| formula | symmetry | case | functional | result |
|---|---|---|---|---|
| C₂₄H₁₀F₂₄N₁₀Ir₂ | P1̄, #2 | - | r²SCAN+rVV10 | GH 4.41 GPa; polycrystalline Young's modulus (Hill) 11.73 GPa; ν (Hill average) 0.331 |
| RuPt₄NiGe₄ | Amm2, #38 | - | PET-OMat-S (machine-learned potential) | GH 50.10 GPa; polycrystalline Young's modulus (Hill) 136.1 GPa; ν (Hill average) 0.358; isotropic aggregate VP 4.191 km/s; S-wave velocity of the polycrystalline material 1.968 km/s; elastic-constant Debye temperature TD 262.8 K |
| Sc₄GaN₅ | I4̄m2, #119 | on the lattice of In4GaN5 | GGA-PBEsol | GH 50.60 GPa; polycrystalline Young's modulus (Hill) 132.4 GPa; second-order elastic constant C11 205.1 GPa; second-order elastic constant C12 46.02 GPa; second-order elastic constant C13 91.79 GPa |
| Na₂BrI | P4/mmm, #123 | - | DFT-LDA | GH 11.95 GPa; polycrystalline Young's modulus (Hill) 30.56 GPa; second-order elastic constant C11 38.61 GPa; second-order elastic constant C12 20.60 GPa; second-order elastic constant C13 9.71 GPa |
| Ca₆SO₂Br₆ | P3̄1m, #162 | - | SevenNet-l3i5+D3(BJ) (machine-learned potential) | GH 10.07 GPa; polycrystalline Young's modulus (Hill) 25.98 GPa; second-order elastic constant C11 61.25 GPa; second-order elastic constant C12 27.91 GPa; second-order elastic constant C13 6.67 GPa; second-order elastic constant C33 19.39 GPa |
| RhZn7 | Fm-3m | on the lattice of RhPd7 | GGA-PBEsol | GH 32.59 GPa; polycrystalline Young's modulus (Hill) 87.31 GPa; second-order elastic constant C11 111.6 GPa; second-order elastic constant C12 80.20 GPa; second-order elastic constant C44 52.94 GPa; ν (Hill average) 0.340 |
| CdZn₃S₂Te₂ | R3m, #160 | - | SevenNet-0 (machine-learned potential) | GH 9.02 GPa; polycrystalline Young's modulus (Hill) 25.37 GPa; second-order elastic constant C11 58.13 GPa; second-order elastic constant C12 35.09 GPa; second-order elastic constant C13 33.50 GPa; second-order elastic constant C33 89.00 GPa |
| CsK2Cl3 | P-3m1 | - | AM05 | GH 7.80 GPa; polycrystalline Young's modulus (Hill) 19.75 GPa; second-order elastic constant C11 23.19 GPa; second-order elastic constant C12 8.04 GPa; second-order elastic constant C13 10.34 GPa |
| ScInS₂ | P3̄m1, #164 | - | PET-MAD-S 1.6 (machine-learned potential) | GH 20.03 GPa; polycrystalline Young's modulus (Hill) 52.52 GPa; second-order elastic constant C11 87.38 GPa; second-order elastic constant C12 22.47 GPa; second-order elastic constant C13 24.47 GPa; second-order elastic constant C33 99.92 GPa |
| Ca2PtCuAl4 | Amm2 | - | SevenNet-l3i5 (machine-learned potential) | GH 23.00 GPa; polycrystalline Young's modulus (Hill) 60.95 GPa; ν (Hill average) 0.325; isotropic aggregate VP 4.321 km/s; S-wave velocity of the polycrystalline material 2.201 km/s; elastic-constant Debye temperature TD 272.7 K |
| Al₇P₄As₃ | R3m, #160 | - | MACE-MPA-0 (machine-learned potential) | GH 39.88 GPa; polycrystalline Young's modulus (Hill) 104.3 GPa; second-order elastic constant C11 152.2 GPa; second-order elastic constant C12 63.60 GPa; second-order elastic constant C13 53.89 GPa; second-order elastic constant C33 166.0 GPa |
| ZrOsCoGa | F4̄3m, #216 | - | PET-OMat-S (machine-learned potential) | GH 69.85 GPa; polycrystalline Young's modulus (Hill) 186.0 GPa; second-order elastic constant C11 256.6 GPa; second-order elastic constant C12 147.6 GPa; second-order elastic constant C44 82.46 GPa; ν (Hill average) 0.331 |